Calculated properties

B20 CoSi [P2$_{1}$3], +2.4% strain along the [110] axis, no transverse cell relaxation by PET-OMat-S (machine-learned potential) -> E$_{strain}$ 6.899 meV per atom, uniaxial stress σ (positive in tension) 8.162 GPa